A free-standing [110] nanowire (d = 0.94 nm) of TiAl3 (I4/mmm) (D0₂₂ phase, 24 atoms per 1D unit cell, Al18Ti6) was studied in r²SCAN, where its share of the bulk's bonds lost in the ideal cut (bonds of up to 3.24 Å) equals 28 % and its share of undercoordinated atoms in the ideal cut equals 75 %.